Calculations on a substitutional nickel impurity at the rhodium site (Ni_Rh) in Zr2NbRh in P4/mmm (1 in every 8 substituted) with PET-OMat-S (machine-learned potential) yield a substitution energy E_sub of 0.92 eV.
With PET-OMat-S (machine-learned potential), we obtain for Mg substituting for Ga (next to 4 N) in Ga3N2As in P63mc (1 in 24) a substitution energy E_sub of -1.68 eV.
Calculations on a substitutional scandium impurity at the yttrium site (Sc_Y) (next to 1 Bi, 2 P and 3 Te) in Y6BiP2Te3 in P-1 (1 in every 18 substituted) with MACE-MPA-0 (machine-learned potential) yield a substitution energy E_sub of 0.57 eV.
Calculations on a substitutional cadmium impurity at the zinc site (Cd_Zn) in CaZn2GaAl in I-4m2 (1 in every 10 substituted) with DFT-r2SCAN yield a substitution energy E_sub of 0.43 eV.